Computed values

| crystal | space group | case | theory | remark | result |
|---|---|---|---|---|---|
| intermediate 2 of the aqueous Si(GeH3)(OH)2-GeH3 + H3PO4 reaction (Si-Ge bond breaking, cluster model of SiGe) | - | 3 further explicit waters, etchant at 1 mol/L, associative path; at this point: with the bond broken and a new group on the center | ωB97M-V/SMD//B3LYP-D4 | - | IAO partial charge of the central Si 1.54 e; IAO partial charge of the leaving germanium atom -0.27 e |
| Al-substituting Cl at the [001] symmetric tilt Σ5 (310) grain boundary in CsCl-type RuAl | - | substituting for Al 2.5 Å from the boundary plane, one solute atom per 0.84 nm² | r2SCAN | not checked against measurements | ΔE_seg from a substitutional site in bulk RuAl (negative = attractive) -0.70 eV |
| gas-phase reaction ReO3F → ReO3 + F | - | - | a collision-limit estimate on ωB97M(2)//PBE0-D3(BJ) | not checked against measurements | log10 of an upper bound on the high-pressure rate constant in s⁻¹ at 200 °C -39.9; log10 of an upper bound on the high-pressure rate constant in s⁻¹ at 300 °C -29.8; log10 of an upper bound on the high-pressure rate constant in s⁻¹ at 400 °C -22.8 |
| gaseous BCl2(NHtBu)⁺ | - | doublet, cation of: (tert-butylamino)dichloroborane | ωB97X-D3(BJ) | - | ZPE 3.942 eV |
| bare Ru(0001) | - | reaction Ru(EtCp)2 → C14H17Ru* + H* (by C-H scission; Ru(EtCp)2 = bis(ethylcyclopentadienyl)ruthenium) at a full inhibitor layer of isopropanol (bound by iPrOH → C3H7O* + ½ H2; 3.8 per nm²), less one molecule per cell,, 1.57 nm² cell | rev-vdW-DF2//r2SCAN+rVV10 | not checked against measurements; the inhibitors move aside, over an unknown barrier | E(adsorbed products) − E(separated reactants) 0.29 eV |
| N at the Mo(110)/TiN(001) coincidence interface | - | areal solute density 1/0.84 nm⁻², commensurate 12:10 surface cells, θ = 26.2°, ε(TiN) = -1.9%, -4.1% | RPBE | the same calculation in r2SCAN missed its lab check; an idealized interface, with no sites tried inside the TiN; the fracture surfaces are metastable | change in ideal work of separation per segregant atom, Rice-Wang thermodynamic model, segregant on the Mo fracture surface (negative if embrittling) -0.50 eV |
| GaAs (gallium monoarsenide) | - | Zn_{i} diffusion, path: the lowest for long-range travel, charge +2 | r2SCAN | - | E_m 0.44 eV |
| gas-phase dissociation SiF3(Me-amd)⁺ → SiF2(Me-amd)⁺ + F | - | Me-amd: N,N'-dimethylacetamidinato | ωB97M-V//ωB97X-D3(BJ) | not checked against measurements | energy of dissociation at 0 K 3.16 eV |
| Si (elemental silicon) | - | substitutional B atom, q = -1, point group T_d | r2SCAN | - | average distance between the defect B and its 4 neighbouring Si atoms in a supercell of 64 lattice sites sampled at a single k-point 2.095 Å; net spin magnetic moment 0 μ_B |
| [Ti(H3SiO4)(OH)3(H2O)2] (solvent: water) | - | distorted octahedral, singlet, ligand bound by 1 O, protonated at O ×3; ligand, in any protonation state: silicate | B3LYP-D4/C-PCM with no outer waters | - | O–H bond length of the H with the most positive partial charge 0.971 Å; zero-point energy 358.0 kJ mol⁻¹; titanium coordination number (CN) 6 |
| a-SiO2 with 4.1 OH/nm² | - | reaction O-H* + (O)2AlMe* → (O)3Al* + CH4 (later ligand exchange; following O-H* + AlMe3 → O-AlMe2* + CH4 and then O-H* + O-AlMe2* → (O)2AlMe* + CH4; the grafted Al is bonded to two O and one OH of the surface), 1.45 nm² supercell | HSE06-D3(BJ)//r2SCAN+rVV10 | not checked against measurements; one patch of a glass that a learned potential made | energy of reaction to the separated products 0.12 eV |
| gas-phase dissociative electron attachment e⁻ + Zr(MeCp)2Me(OMe) → Zr(MeCp)Me(OMe) + MeCp⁻ | - | - | B2GP-PLYP-D3(BJ)//ωB97X-D3(BJ) | not checked against measurements | thermodynamic threshold (T = 0 K) 2.48 eV |
| a-HfO2 (6.7 OH/nm²) | - | reaction O-H* + MoCl5 → O-MoCl4* + HCl at a full inhibitor layer of 3-hexyne (bound by hexyne + H* → C6H11*; 2.5 per nm²), surface cell area 1.19 nm² | r2SCAN+rVV10 | not checked against measurements; one patch of a glass that a learned potential made | ΔE_r for non-interacting reactants going to non-interacting products -0.17 eV |
| sinoite (disilicon dinitride oxide) | - | missing N atom paired with F incorporated on the O sublattice, charge +1, spin 1/2, about C1 symmetry, nucleus: N with 3 Si at 1.70 to 1.71 Å, 1.7 Å from the atom with the most spin | PBEsol on HSE06 geometries | this charge is never the stable one | isotropic hyperfine parameter A_iso of ¹⁴N 16.8 MHz; ¹⁴N anisotropic hyperfine constant b (A∥ = a + 2b) 2.12 MHz; C_Q(¹⁴N) -2.12 MHz; Voronoi spin population of the atom 0.044 electrons |
| zinc-blende InP | F-43m | As migration by the vacancy mechanism, path: the lowest for long-range travel, on P's site, paired with a vacancy of P, charge +1 | PBEsol | a rival form or path lies close; the same calculation in r2SCAN missed its lab check | activation volume for migration (positive when the barrier increases with pressure) 8.5 Å3; strain derivative of the migration barrier for biaxial strain in the (001) plane (tensile positive), minimum over orientations -128 meV/%; maximum ∂E_m/∂ε_biax over orientations, (001) plane, tensile strain positive 131 meV/%; minimum strain derivative of the migration barrier over orientations, uniaxial stress along [110] (tensile strain positive) -92 meV/%; largest (most positive) strain coefficient of the migration energy among orientations, under uniaxial tension along [110] 67 meV/% |
| SiH4 adsorbate on the clean (0001) surface of rhenium | - | coverage 0.95 × 10¹⁴ cm⁻², molecular state | rev-vdW-DF2 | partly dissociated, with a bond stretched by over 18% | d_min(Si_ads-Re_surf) 2.48 Å |
| ZnInGaO4 | R3m | V on In's site, ordered model, charge +2, no free-carrier scattering, 1e20 defects/cm³, averaged over directions | HSE06 (partly with r2SCAN force constants) + T-matrix and Boltzmann transport | the same calculation in r2SCAN missed its lab check on dopants that give free carriers; the defect's scattering is probably a little low; the change in the bonds probably reaches beyond the atoms calculated; the real, disordered material conducts heat much less well | LTC at 300 K with the defect modelled solely by changes in interatomic force constants 17.9 W/(m·K) |
| Rh(111) with subsurface interstitial H | - | weakest-bound H at 10.6 atoms/nm² (6/cell), most stable subsurface site at depth ≤ 2.15 Å, others still adsorbed | rev-vdW-DF2 | this method missed its lab check on pure metals | energy with respect to surface-adsorbed H 0.70 eV |
| gaseous [InF3]2 | - | name: indium trifluoride dimer | B2GP-PLYP-D3(BJ)//ωB97X-D3(BJ) | not checked against measurements | ionisation energy (vertical) 14.16 eV; IP_ad (cation rearranges during geometry optimization) 12.25 eV; VEA 1.92 eV; adiabatic electron affinity (anion optimises to a rearranged structure) 3.02 eV; E(neutral) − E(anion) at the rearranged anion geometry 4.93 eV |
| gas-phase dissociative electron attachment e⁻ + GaMe2(NH3) → GaMe2⁻ + NH3 | - | - | B2GP-PLYP-D3(BJ)//ωB97X-D3(BJ) | not checked against measurements | thermodynamic threshold (T = 0 K) -0.38 eV |
| the reaction CCHCC* → CCHC* + C* on Ir(211) | - | - | rev-vdW-DF2 | not checked against measurements | reaction energy at infinite separation of the adsorbed species -0.36 eV |
| oxygen interstitial defect in a-In-Zn-O, In/Zn = 1/5 | - | at a site where it rests at charge 0 as a peroxide ion, with O bonded to In at 2.19 Å, Zn at 2.32 Å, and O bonded to Zn at 1.99 Å, Zn at 2.02 Å, In at 2.34 Å, Fermi level at the conduction band minimum, against ½O2 | r2SCAN | a learned potential made the glass; not checked against measurements, and a related check on crystals missed; one site in one model | E_f (q = -2) -1.10 eV |
| bare W(110) | - | reaction Mo(PhEt)2 → C16H19Mo* + H* (by C-H scission; Mo(PhEt)2 = bis(ethylbenzene)molybdenum) at a full inhibitor layer of ethanol (bound by EtOH → C2H5O* + ½ H2; 6.7 per nm²), less one molecule per cell,, 1.48 nm² cell | rev-vdW-DF2//r2SCAN+rVV10 | not checked against measurements; an unconfirmed saddle; the inhibitors move aside, over an unknown barrier; the reference layer relaxed to a lower form | E_TS − E(separated reactants) 1.14 eV; activation energy from the adsorbed state 1.55 eV; shift of the transition-state energy by the inhibitor, inhibited less uninhibited surface, each at its best site 4.38 eV |
| splitting of Nb(CH3)3Cl2* into Nb(CH3)2Cl2* and CH3* on the NbSi2(10-12) surface with silicon as the outermost layer | - | - | harmonic transition-state theory on optB88-vdW//rev-vdW-DF2 | the same calculation in rev-vdW-DF2 missed its lab check on barriers | log10(k_f/s⁻¹) at 200 °C 11.4; log10(k_f/s⁻¹) at 300 °C 11.7; log10(k_f/s⁻¹) at 400 °C 11.9; log10 of the reactive sticking coefficient at 300 °C 0.0 |